Simulation summary

r2SCAN-D4//ωB97X-D3(BJ) run on gaseous TiFCl, name: chlorofluorotitanium (remark: not checked against measurements; an electronic state is unsure) finished: adiabatic ionization energy = 7.88 eV
ωB97X-D3(BJ) run on gaseous GaO⁻, singlet, anion of: gallium monoxide finished: Ga-O distance = 1.709 Å